| Compound | Space group | Case | Functional | Result |
|---|---|---|---|---|
| sinoite (Si₂N₂O) | - | interstitial H atom | HSE | net spin moment at charge +1 0 Bohr magnetons; net spin moment at charge -1 0 Bohr magnetons |
| BaZnBO₃F(112̄2) slab | P6̄ | O-terminated, with O and BaZnBF beneath, from the bulk band edges | r²SCAN | CBM depth below vacuum 1.7 eV |
| VBaTlO₄(101) slab | Pnma | terminated by 2 O, with Tl beneath, from the bulk band edges | HSE | ionization potential 6.5 eV |
| Zn₃MgS₄ | I4̄2m | Zn antisite on the Mg site, at the allowed chemical potentials that minimize its formation energy | r2SCAN with HSE06 band edges | formation energy with the Fermi level at midgap -0.07 eV |
| Dy₂O₃ | Ia3̄ | As at the Dy position, Wyck. 8a, frac. coords. 0 0 0, most defect-favoring growth limit | r2SCAN with HSE06 band edges | formation energy with the Fermi level at midgap 1.64 eV |
| ScHfCoIr | F-43m | (100) surface, ending in half a plane of CoIr over ScHf | r²SCAN | atom-projected moment m of the Co atoms closest to the surface 1.33 Bohr magnetons |
| MgSr₂H₆(101̄0) slab | P3̄m1 | H-terminated, with Sr beneath, from the bulk band edges | HSE | ionization potential 3.5 eV |
| Bi₂Mg₂Sr | P3̄m1 | O at the Bi position, at the allowed chemical potentials that minimize its formation energy | r2SCAN+rVV10 with HSE06 band edges | formation energy with the Fermi level at midgap 2.75 eV |